Simulation summary

crystal & symmetry & system & method & remark & result \\
\hline
amorphous In-Ga-Zn oxide (In:Ga:Zn = 1:1:2) & - & O atom (bonded to 1 In and 3 Zn; 3.92 Å from the defect) at interstitial H (charge -1; as a hydroxyl; nearest metals Zn at 2.4 Å, Zn at 2.5 Å, Zn at 2.6 Å, In at 2.8 Å and Zn at 3.1 Å) & LAK on r2SCAN geometries & such values missed their lab check; a learned potential made the glass; it may ionize in a larger cell; metals trap two of the electrons, and in HSE06 such forms are almost never as stable as charge +1; the sign means little, as η is near 1 & nuclear quadrupole coupling constant C_Q of ¹⁷O -2.65 MHz \\
reaction Mo(CH3C(CH2)(CH3)N)((CH3)3CN)* → Mo((CH3)3CN)* + CH3C(CH2)(CH3)N* on Si-terminated hexagonal MoSi2(10-11) & - & - & harmonic transition-state theory on r2SCAN+rVV10//rev-vdW-DF2 & the same calculation in rev-vdW-DF2 missed its lab check on barriers; the saddle has no imaginary mode on a rigid slab & log10 of the forward rate coefficient in s⁻¹ at 200 °C 1.1; log10 of the forward rate coefficient in s⁻¹ at 300 °C 3.2; log10 of the forward rate coefficient in s⁻¹ at 400 °C 4.7; base-10 logarithm of the per-site reverse rate constant in s⁻¹ at 300 °C and unit coverages 1.9 \\
TiN(111), with a full layer of O in the places of the next N, and H on one O in three & - & reaction O-H* + MoF6 → O-MoF5* + HF, 0.93 nm² cell & r2SCAN+rVV10 & - & q_Bader of the reacting H atom at the transition state 0.69 e; q_Bader of the reacting Mo atom at the transition state 2.90 e; q_Bader of the reacting F atom at the transition state -0.66 e \\
Ru(0001) with adsorbed CH3C(C)C(CH2)(CH3)O & - & - & optB88-vdW//rev-vdW-DF2 & the same calculation in rev-vdW-DF2 missed its lab check & ΔEf (vs. CH4(g), H2O(g), H2(g)) 4.40 eV \\
bare Cu(110) & - & recoil ejection of Cu from the surface, kick along the outward normal to the Cu atom, which has 11 Cu-Cu bonds to the surface and lies 1.14 Å below the highest atom, 0.72 nm² cell at 0 K, one trajectory after a recoil of 5.978 eV & r2SCAN molecular dynamics & - & restoring force on Cu at 13.75 fs 1.64 eV/Å; restoring force on Cu at 25.12 fs 0.73 eV/Å; restoring force on Cu at 39.34 fs 0.17 eV/Å; restoring force on Cu at 51.33 fs 0.70 eV/Å; restoring force on Cu at 66.21 fs 1.39 eV/Å; restoring force on Cu at 82.55 fs 1.72 eV/Å \\
cubic Mo & #229 & free-standing wire, 0.6 nm across and running along [110],, 8 atoms per unit cell & r2SCAN meta-GGA & magnetic here, unlike the bulk, perhaps spuriously & average change in bond distances from the unrelaxed bulk cut to the optimized geometry -5.7 %; largest center-to-center distance between atoms across the nanowire 4.8 Å \\
SiGe (space group F-43m) doped with Bi to 1.5×10²¹ cm⁻³ (6.25% substitution of Si) & - & chemically ordered alloy, periodic neutral impurities, r2SCAN lattice of the undoped host, spin-orbit coupling neglected & HSE06 on r2SCAN geometries & not checked against measurements & Ec(L) − E_CBM in the undoped host 0.426 eV; doping-induced shift of the L valley relative to the conduction band edge 0.040 eV \\
α-cristobalite SiO2(101) with 4.9 single silanols per nm² & - & surface Si atom (bonded to 3 O, and to O of the adsorbate; 1.9 Å below the adsorbate-free surface's top heavy atom) beside reacted butanal (turned into C4H9O2 (with OH from the slab, on Si)), coverage 0.61 per nm² & r2SCAN+rVV10 & other products may be lower & shortest Si–O bond 1.61 Å; largest bonded Si–O distance 1.62 Å; d(Si–O_ads) 1.61 Å \\
zinc blende AlN with Sc on 29.2% of the cation sites & - & stress-free, one quasi-random Al34Sc14N48 cell & r2SCAN+rVV10 & not checked against measurements & E − Ewz 106.9 meV per formula unit \\
Sn at the coincidence interface of Cu(111) with N-terminated TiN(111) & - & one solute atom per 0.66 nm², matched at 4:3 surface cells, rotated by 30°, TiN strained by -2.4% and -2.4% & r2SCAN meta-GGA & not checked against measurements; an idealized interface, with no sites tried inside the TiN & free-surface segregation energy of a solute from a substitutional site in bulk Cu to the Cu fracture surface (negative if bound) -1.51 eV \\
two-atom system of uncharged Si and Rb in free space & - & state: lowest found, energy reference: free atoms & scalar-relativistic LDA & not checked against measurements & pair potential V(r) at r = 1.8 Å 4.761 eV; pair potential V(r) at r = 2 Å 1.984 eV; pair potential V(r) at r = 2.2 Å 0.586 eV; pair potential V(r) at r = 2.4 Å -0.620 eV; pair potential V(r) at r = 2.6 Å -1.316 eV \\
gas-phase reaction Hf(CH3O)(MeCp)2(CH3) + Si(NH2)4 → Hf(MeCp)2(CH3)(NH2) + Si(NH2)3(OCH3) & - & second reactant: a molecular model of an amino group; surface modeled: silicon nitride & ωB97X-D3(BJ) & - & molar entropy of the transition structure for elementary step 1 of 2 on the singlet PES relative to the separated reactants (298 K, 1 bar) -221.7 J/(mol K); zero-point energy contribution to the transition-state enthalpy relative to the separated reactants (singlet pathway, step 1 of 2) 13.4 kJ/mol \\
amorphous Si3N4 surface with 4.3 NH2 nm⁻² and 4.3 NH nm⁻² & - & reaction N-H* + TiBr4 → N-TiBr3* + HBr, surface cell area 1.16 nm², p = 10 Pa & transition-state theory on r2SCAN+rVV10 & this method missed its lab check on sticking probabilities; includes a surface proton's move; its edge-sharing tetrahedra may be unusually reactive; one patch of a glass that a learned potential made; the saddle may be that of another motion; the slab has a lower form & Arrhenius Ea of the reaction from the adsorbed state at 250 °C 1.16 eV; log10 of the first-order pre-exponential factor for reaction of the adsorbed species in s⁻¹ at 250 °C 13.0; log10 of the forward rate constant from the adsorbed state (s⁻¹) at 250 °C 1.9 \\
gas-phase reaction Sc(NEtMe)3 → ScH(NEtMe)2 + MeN=CHMe & - & - & ωB97M-V//PBE0-D3(BJ) & not checked against measurements; the saddle lies below the separated products & single-step enthalpy barrier at 298 K 86.7 kJ/mol; one-step Gibbs energy of the transition state relative to the reactants at 298 K and 1 bar 88 kJ/mol; one-step Gibbs energy of the transition state relative to the reactants at 500 K and 1 bar 89 kJ/mol; one-step Gibbs energy of the transition state relative to the reactants at 700 K and 1 bar 90 kJ/mol \\
amorphous oxide of In and Ga in the atomic ratio 3:1 & - & O atom (of a hydroxyl; neighbours In at 2.15 Å (which has 6 O), In at 2.27 Å (5 O); H at 0.967 Å; 0.97 Å from the defect) at interstitial H (charge -1; as a hydroxyl; nearest metals In at 2.5 Å, In at 2.7 Å, In at 2.7 Å, In at 2.7 Å and In at 2.8 Å) & LAK on r2SCAN geometries & such values missed their lab check; a learned potential made the glass; it may ionize in a larger cell; metals trap two of the electrons, and in HSE06 such forms are almost never as stable as charge +1; the sign means little, as η is near 1 & nuclear quadrupole coupling constant C_Q of ¹⁷O -6.16 MHz; electric-field-gradient (EFG) asymmetry η 0.80 \\
overall reaction 2 Ni(CO)4(g) + 3 SiH2Cl2(g) → Ni2Si(s) + 2 SiHCl3(g) + 8 CO(g) + 2 H2(g) & - & - & RPBE//rev-vdW-DF2 & this method missed its lab check, putting depositions too far uphill & electronic energy change of the reaction, ΔE 3.74 eV; reaction free energy at 200 °C with each gas at 1 bar -1.00 eV; reaction free energy at 300 °C with each gas at 1 bar -1.89 eV; reaction free energy at 400 °C with each gas at 1 bar -2.77 eV \\